First-principles data

At the DFT (PBE) level, NiHfO3 (R-3) shows an E_f of -2.21 eV per atom.

According to DFT-LDA, Bi2AuAlSe5 (P3m1) (remark: doubtful: it includes the strain energy of another functional's geometry) has an E_f of -0.31 eV per atom.

According to LAK, ordered Al0.6Ga0.4P0.8As0.2 (R3m) (remark: doubtful: it includes the strain energy of another functional's geometry) has an E_f of -0.66 eV per atom.

According to revPBE, ordered Ba0.5Sr0.5HfO3 (P4/mmm) (remark: doubtful: it includes the strain energy of another functional's geometry) has an E_f of -3.30 eV per atom.

According to DFT-LDA, Hg5Se2Te3 (R-3m) has an E_f of -0.09 eV per atom.

At the WC level, HfSi2N3 (I4/mmm) (remark: doubtful: it includes the strain energy of another functional's geometry) shows an E_f of -0.32 eV per atom.

According to rev-vdW-DF2, HfSi3C2Ge2 (P3m1) has an E_f of 0.08 eV per atom.

According to PET-OMat-S+D3(BJ) (machine-learned potential), tetragonal SiS2 (I-42d) has an E_f of -0.75 eV per atom. Measurements on SiS2 (Ibam) find a formation enthalpy of -250.6 kJ/mol (298 K).

At the rev-vdW-DF2 level, NbSn3S8 (Pm) shows an E_f of -0.64 eV per atom.

At the optB88-vdW level, Bi4O3S3 (C2) (remark: doubtful: it includes the strain energy of another functional's geometry) shows an E_f of -0.86 eV per atom.

At the DFT (PBEsol) level, Sr3Ru2O7 (I4/mmm) shows an E_f of -2.08 eV per atom.

At the PBEsol+D3(BJ) level, Ag3BiO3 (R3c) (remark: doubtful: it includes the strain energy of another functional's geometry) shows an E_f of -0.38 eV per atom.

At the PBE+D3(BJ) level, ordered PtS1.5Se0.5 (P3m1) shows an E_f of -0.41 eV per atom.

At the r2SCAN+D3(BJ) level, Rb5CuSe3 (P-62m) (remark: doubtful: it includes the strain energy of another functional's geometry) shows an E_f of -0.99 eV per atom.

According to DFT (PBEsol), Zr6CoAlSb (P-62m) has an E_f of -0.49 eV per atom.

According to r2SCAN+rVV10, SnMoSe4 (P-6m2) has an E_f of -0.35 eV per atom.